[DFT-r2SCAN] cubic NiP2 [Pa-3], interstitial Cl (remark: with one P atom pushed out of its site, with the framework broken): binding energy of a single interstitial Cl atom = -3.70 eV
[DFT-r2SCAN] Ti2In2N [R-3m], interstitial Cl (remark: with the framework broken): binding energy of a single interstitial Cl atom = -1.18 eV